Task: estimate the r2SCAN+rVV10 result for the reaction O-SiCl3* + N2H4 → O-SiCl2(NHNH2)* + HCl (co-reactant's ligand exchange; following O-H* + SiCl4 → O-SiCl3* + HCl; the grafted Si is bonded to one O of the surface) on (101) surface of α-cristobalite SiO$_2$ with 4.9 Q³ silanols per nm² (in-plane supercell area of 1.63 nm²).
Answer: position of the slab's highest filled level on the vacuum scale prior to the reaction step -8.24 eV, slab ε$_{LUMO}$ referenced to the vacuum level (before reaction) -1.61 eV, E$_{HOMO}$ − E$_{vac}$ of the slab after the reaction step with any gaseous product removed -6.78 eV and post-reaction slab LUMO (vs. vacuum, any volatile product removed) -1.37 eV

Q: What does r2SCAN+rVV10 give for the etch step (*N)SiF3 + COF2(g) → *N(COF) + SiF4(g) (COF2 breaking the last Si-N back bond; once the site has reacted with 2 HF; the site also has a dative bond) on β-Si3N4(0001) with 6.0 NH2 and 6.0 NH per nm² (1.50 nm² cell) (remark: the reference surface relaxed to a lower form)?
A: The vacuum-referenced highest occupied eigenvalue of the slab prior to the step is -5.11 eV and the position of the slab's lowest empty level prior to reaction, with the vacuum level set to zero is -0.93 eV.